Simulation summary

Crystal; Case; Theory; Remark; Result
solid Zr(C9H20N3)2Cl2 (C9H20N3 has SMILES CCN=C([N-]C(C)(C)C)N(C)C); molecular crystal, space group P21/c, 4 formula units per primitive cell, an ordered model of a disordered crystal; PBE0-D4//rev-vdW-DF2; the same calculation in rev-vdW-DF2 missed its lab check on differences between like compounds; "static sublimation energy (no vibrations) 133.3 kJ/mol; sublimation enthalpy at 298 K (estimated as the static energy minus 2RT) 128.4 kJ/mol; D4 dispersion part of the static sublimation energy 136.0 kJ/mol"
solid Ir(C15H26P)(CO) (C15H26P has SMILES CCP(CC)CC[c-]1c(C)c(C)c(C)c1C); molecular crystal, space group P21/c, 4 formula units per primitive cell; r2SCAN-D4//rev-vdW-DF2; the same calculation in rev-vdW-DF2 missed its lab check on differences between like compounds; "static sublimation energy (no vibrations) 123.8 kJ/mol; sublimation enthalpy at 298 K (estimated as the static energy minus 2RT) 118.8 kJ/mol; D4 dispersion part of the static sublimation energy 76.7 kJ/mol"
the sublimation 1/2 Zr2(acac)2(OiPr)6(s) → ZrC14H28O5(g); molecular crystal, space group P-1, 1 formula unit per primitive cell; r2SCAN+rVV10//rev-vdW-DF2; "the same calculation in rev-vdW-DF2 missed its lab check on differences between like compounds; the volume may be wrong, to judge by measurements"; "static sublimation energy (no vibrations) 185.1 kJ/mol; sublimation enthalpy at 298 K 181.6 kJ/mol"
solid Cu(C5H2F7N2)2 (C5H2F7N2 has SMILES N=C(C(F)=C([NH-])C(F)(F)F)C(F)(F)F); molecular crystal, space group P-1, 4 formula units per primitive cell; r2SCAN-D4//rev-vdW-DF2; the same calculation in rev-vdW-DF2 missed its lab check on differences between like compounds; "static sublimation energy (no vibrations) 124.1 kJ/mol; sublimation enthalpy at 298 K (estimated as the static energy minus 2RT) 119.1 kJ/mol; D4 dispersion part of the static sublimation energy 70.5 kJ/mol"